Calculated properties

We ran PET-OMat-S (machine-learned potential) on La2FeIr4Sn3 (P-4m2) (on the lattice of La2FeIr4Ge3) and found that its elastic modulus C44 is 41.91 GPa, its ν_VRH is 0.412, its v_L (polycrystal) is 4.605 km s⁻¹, its transverse elastic wave velocity in the polycrystal is 1.784 km s⁻¹ and its Debye temperature Θ_D from the average sound velocity is 226.8 K.

We ran AM05 on AsAu₂GaSe₄ (I4̄, No. 82) and found that its ΔE_f is -0.06 eV/atom.

We ran vdW-DF-C09 on LaZnAg3Si2 (Amm2) (remark: doubtful: the k-mesh, or the interpolation on it, may be too coarse) and found that its electronic density of states near the Fermi level (within about 0.2 eV) is 0.326 states/eV per atom.

We ran PBEsol on IrCo4Ag3 (P3m1) and found that its lattice constant a is 2.665 Å, its c-axis length is 17.32 Å, its theoretical density is 11.71 g/cm3 and its avg. NN distance r_NN is 2.520 Å.

We ran MS-PBEl on C₇H₁₀O₅ (P2₁, No. 4) (under 1.5 GPa pressure) and found that its conduction-band effective mass is 4.05 mₑ.

When N₂OTaY (Pmc2₁, No. 26) (under 20 GPa pressure) is calculated with r²SCAN, the volume per atom is 11.5 A^3/atom.

When Ge₄S₃SnTe₂ (R3m, No. 160) (+0.8% (0001) biaxial strain) is calculated with LDA (remark: doubtful: it relaxed to a cell whose proportions differ from the given one's by over 8%), the calculated E_gap is 0.22 eV.

When Cr2FeGaN (P4/mmm) (-1.2% biaxial strain in the (001) plane) is calculated with PBEsol, the electronic density of states near the Fermi level (within about 0.2 eV) is 0.797 states/eV per atom, the spin polarization around the Fermi energy is -4.64 %, the maximum local spin moment is 1.213 μB, the MAE (positive for easy axis) is 0.016 meV/atom, the MAE density (easy axis if positive) is 0.244 MJ/m³ and the orbital magnetic moment of the most magnetic element is 0.062 μB.

When Lu2S3 (Pnma) is calculated with rev-vdW-DF2, the ΔE_f is -2.16 eV/atom.

We ran r2SCAN+D3(BJ) on WReS2Te2 (Cm) (at 4 GPa) and found that its electronic density of states near the Fermi level (within about 0.4 eV) is 0.184 states/eV per atom.

We ran GW (G0W0@PBE) on C₂Ca (I4/mmm, No. 139) and found that its calculated minimum direct band gap is 4.162 eV.

We ran HSE06 on CeInPt₄ (F4̄3m, No. 216) (+1% (001) biaxial strain) and found that its volume per atom is 18.3 A^3/atom.